DFT results

crystal, space group, theory, volume [Å³/atom]
Zn₄Co₅Mn, P4/mmm, DFT-r2SCAN, 12.0